DFT results

When a 5-atom W cluster on α-cristobalite SiO2(101) with 4.9 NH2 per nm² (lowest form found, unreacted with the surface) is calculated with rev-vdW-DF2 (remark: the same calculation in r2SCAN+rVV10 missed its lab check; may include a change of the surface itself; rests on an intact structure that is metastable against reacting with the surface; a cluster reacted with the surface in this method; the surface is metastable, as it has a lower form), the energy gain per atom on clustering of isolated adatoms (positive if clustering is favourable) is 3.97 eV, the energy required to detach a single atom from the cluster onto the bare surface as an isolated adatom is 5.41 eV, the formation energy per metal atom (reference: bulk metal) is 3.53 eV, the average binding energy per atom of the supported cluster, free-atom reference (positive = bound) is 5.20 eV and the dissociation energy into adsorbed 3-atom and 2-atom clusters is 5.83 eV.
When the reaction Ru(CH3)Cp(CO)2(g) + CH3CH2OH(g) → Ru(s) + CpH(g) + CH3CHO(g) + 2 CO(g) + CH4(g) is calculated with rev-vdW-DF2 (remark: this method missed its lab check, putting depositions too far uphill), the electronic energy change of the reaction, ΔE is 1.84 eV, the thermodynamic driving force as ΔG of reaction at 200 °C, each gas at 1 bar is -0.50 eV, the thermodynamic driving force as ΔG of reaction at 300 °C, each gas at 1 bar is -0.93 eV and the thermodynamic driving force as ΔG of reaction at 400 °C, each gas at 1 bar is -1.35 eV.
We ran r2SCAN with semicore states on an O atom (bonded to 4 In at 2.10 to 2.37 Å) in amorphous In-Ga-Zn oxide (In:Ga:Zn = 3:1:1) (defect-free, quenched sample 3) (remark: such values missed their lab check; a learned potential made the glass) and found that its C_Q (e²qQ/h) of ¹⁷O is 1.89 MHz.
We ran r2SCAN on orthorhombic Pbcn HfO2 (on a (011) polar-phase template at +2% epitaxial strain, each phase in its own minimum-energy orientation) (remark: not checked against measurements) and found that its energy above the polar Pca2_1 film is 41.8 meV per formula unit.
We ran one-shot HSE06 on r2SCAN+rVV10 orbitals and geometries on a free-standing Hf0.5Zr0.5O2 slab (parent phase: tetragonal P42/nmc, orientation: (001), cation layers: 2) (indexing cell 3.6 × 3.6 × 5.2 Å, alternate-plane Hf/Zr order, substitution per face: 2 × (2 F for one O) per 26 Å²) (remark: not checked against measurements; the film left that phase as it relaxed, and what it became depends on the search) and found that its slab excess energy over the bulk crystal and isolated HF and H2O at 0 K, divided by the combined area of both faces is -1.355 J/m2 and its excess energy over the bulk monoclinic (P21/c) polymorph and free HF and H2O molecules at 0 K is -958.6 meV per cation.
When a 5-layer stack of BN in Ab Ca Bc Cb Bc stacking (sites lettered from the bottom, anions in capitals) is calculated with r2SCAN+rVV10 (remark: not checked against measurements), the change in average atomic-site electrostatic potential from layer 4 to layer 5 (numbered from the bottom up) is -26.3 mV and the charge transfer (CT) in electrons from lower layer 4 to upper layer 5 is 0.17 ×10¹² cm⁻².
We ran r2SCAN+rVV10 on SiF4 adsorbed on the clean anatase TiO2(101) surface (undissociated, 0.86 molecules/nm²) (remark: at best metastable, as a reacted form is lower in r2SCAN+rVV10) and found that its deformation energy of the substrate is 0.85 eV, its distortion energy of the adsorbate, E_dist,ads is 2.77 eV, its interaction energy (E_int) of the distorted fragments, adsorbate and surface is -4.43 eV, its Ec^nl contribution to E_ads is -0.30 eV, its zero-point vibrational energy difference upon adsorption is 0.04 eV and its ω_max of the adsorbate (harmonic) is 1002 cm⁻¹.
We ran optB88-vdW//rev-vdW-DF2 on CH3NH adsorbed on Mo(321) (remark: the same calculation in rev-vdW-DF2 missed its lab check) and found that its formation energy relative to CH4(g), NH3(g) and H2(g) is -0.86 eV.
We ran r2SCAN+rVV10 on Hf-substituted wurtzite GaN (cation-site fraction 12.5%) with compensating cation vacancies (cation-site fraction 4.17%) (σ = 0, Ga40Hf6N48 SQS (one configuration), homogeneous P reversal, wurtzite → h-BN-like → inverted wurtzite) and found that its cell volume per cation at the saddle point is 22.83 Å^3, its c/a at the transition state is 1.401 and its calculated energy gap (at the transition state) is 1.9 eV.
We ran PBE0-D3(BJ)/SMD//B3LYP-D4 with no outer waters on the aqueous conversion of [Hf(C3H2O4)2(H2O)3] (distorted pentagonal bipyramidal, singlet, ligand bound by 4 carboxyl O) to [Hf(C3H2O4)(C3H3O4)(OH)(H2O)3] (pentagonal bipyramidal, singlet, ligand bound by 3 carboxyl O, protonated at carboxyl O) (balanced by liquid water; ligand, in any protonation state: malonate) (remark: not checked against measurements) and found that its standard Gibbs free energy change at 25 °C is 9.9 kJ mol⁻¹.
We ran transition-state theory on rev-vdW-DF2//r2SCAN+rVV10 on the reaction CoCp2 → C10H9Co* + H* (by C-H scission; CoCp2 = bis(cyclopentadienyl)cobalt) at a full inhibitor layer of aniline (bound by aniline → C6H6N* + ½ H2; 2.0 per nm²) on clean (0001) surface of cobalt (1.47 nm² supercell, gas pressure 10 Pa) (remark: not checked against measurements; an unconfirmed saddle; its electronic state is in doubt; the inhibitors move aside, over an unknown barrier; with estimated vibrations) and found that its Arrhenius activation energy referenced to the adsorbed state at 250 °C is 0.82 eV, its log10(k/s⁻¹) from the adsorbed state at 250 °C is 3.3 and its lg(k_rev/s⁻¹), T = 250 °C is 2.0.
When NiAl (space group Pm-3m) (under a constant hydrostatic pressure of 8 GPa, in tension along [100], other stresses relaxed, stress and strain counted from the hydrostatic state) is calculated with r2SCAN (remark: past the first instability in r2SCAN), the separation of the neighboring nickel atoms pulled apart most under tensile loading to 40% strain is 3.950 Å, the separation of the neighboring nickel atoms pulled apart most under tensile loading to 42.5% strain is 4.021 Å, the separation of the neighboring nickel atoms pulled apart most under tensile loading to 45% strain is 4.091 Å, the separation of the neighboring nickel atoms pulled apart most under tensile loading to 47.5% strain is 4.162 Å, the separation of the neighboring nickel atoms pulled apart most under tensile loading to 50% strain is 4.232 Å and the separation of the neighboring nickel atoms pulled apart most under tensile loading to 52.5% strain is 4.303 Å.
When Sb on Se's site in zinc-blende ZnSe (space group F-43m) is calculated with DD-RSH-CAM (remark: a charge may not be stable; this method missed its lab check on levels), the zero-phonon transition energy for electron capture by the q = 0 defect is 1.75 eV, the lattice relaxation energy for electron capture by the 0 charge state is 0.47 eV, the average vibrational quantum for electron capture by a centre of charge 0 is 24 meV, the lower-bound Huang-Rhys factor for capture of an electron by the defect with charge 0 is 19.5, the classical energy barrier to non-radiative electron capture by the defect in charge state 0 is 0.88 eV and the luminescence band maximum for radiative capture of an electron by the defect with charge 0 is 1.28 eV.
We ran r2SCAN on Si on In's site in wurtzite InN (space group P63mc) and found that its net atomic charge of Si from Bader analysis, defect charge state +1 is 3.10 e.
We ran RPBE on Cu vacancy in Cu (space group Fm-3m) (remark: the same calculation in r2SCAN missed its lab check on diffusion in compounds, but not in pure metals) and found that its migration energy ΔEm is 0.69 eV and its E_f + Em is 1.68 eV.
When a surface O atom (bonded to Ga and 2 Zn; 2.6 Å below the adsorbate-free surface's top heavy atom) beside intact adsorbed Ru(EtCp)2 on bare a-InGaZnO4 (at a coverage of 0.86/nm²) is calculated with r2SCAN+rVV10 (remark: one small patch, and a learned potential made the glass; a bond of the surface opens), the d_O-Ga is 1.81 Å, the smallest bonded O–Zn distance is 1.96 Å and the distance from O to its farthest bonded Zn neighbor is 2.03 Å.